DFT results

InCuSe in R-3m, no. 166; optB86b-vdW+U (remark: doubtful: the k-mesh, or the interpolation on it, may be too coarse); DOS near E<sub>F</sub> (about ±0.4 eV) 0.295 states/eV per atom
Pd<sub>6</sub>AgAuZn<sub>4</sub> in I4/mmm, no. 139; r²SCAN; DOS near E<sub>F</sub> (about ±0.4 eV) 0.229 states/eV per atom
Nb<sub>5</sub>B<sub>6</sub> in Cmmm, no. 65, (001) biaxial strain, ε = -0.5%; r²SCAN; DOS near E<sub>F</sub> (about ±0.4 eV) 0.270 states/eV per atom; E<sub>strain</sub> 1.037 meV per atom; avg. in-plane stress (+ = tension) -2.999 GPa
Ba<sub>3</sub>FeTa<sub>2</sub>O<sub>9</sub> in P-3m1, no. 164, (0001) biaxial strain, ε = +3%; GGA-PBEsol; DOS near E<sub>F</sub> (about ±0.4 eV) 0.208 states/eV per atom; electron spin polarization in an energy window around E<sub>F</sub> -99.95 %; max. atomic spin moment m<sub>s</sub> 3.574 μB; E<sub>strain</sub> 21.59 meV per atom; avg. in-plane stress (+ = tension) 8.174 GPa
Ti2V4MoWGe4 in Cm, on the lattice of Ti2V4MoWSi4; HSE; DOS near E<sub>F</sub> (about ±0.4 eV) 0.450 states/eV per atom
MgYPd<sub>4</sub>SnPb in C2/m, no. 12, at a pressure of 10 GPa; GGA-PBEsol; DOS near E<sub>F</sub> (about ±0.4 eV) 0.403 states/eV per atom
W<sub>6</sub>Os<sub>7</sub> in R-3m, no. 166; r²SCAN; DOS near E<sub>F</sub> (about ±0.4 eV) 0.795 states/eV per atom
ZrP12 in Fm-3m; GGA-PBEsol; DOS near E<sub>F</sub> (about ±0.4 eV) 0.855 states/eV per atom